Heusler Ni<sub>2</sub>TaAl, cell and coordinates from the r²SCAN meta-GGA by PBEsol (remark: the lattice has imaginary phonons at 295 K in one or more functionals) -> ballistic-limit conductance per cross-sectional area, current crossing the (001) plane 0.587 ×10¹⁵ S/m², ballistic-limit conductance per cross-sectional area, current crossing the (110) plane 0.622 ×10¹⁵ S/m², ballistic-limit conductance per cross-sectional area, current crossing the (111) plane 0.652 ×10¹⁵ S/m²
FeSi-type PdAl by RPBE (remark: not checked against measurements) -> ballistic-limit conductance per cross-sectional area, current crossing the (001) plane 0.425 ×10¹⁵ S/m², ballistic-limit conductance per cross-sectional area, current crossing the (110) plane 0.410 ×10¹⁵ S/m², ballistic-limit conductance per cross-sectional area, current crossing the (111) plane 0.425 ×10¹⁵ S/m², mean ballistic G/A, averaged over all planes 0.421 ×10¹⁵ S/m²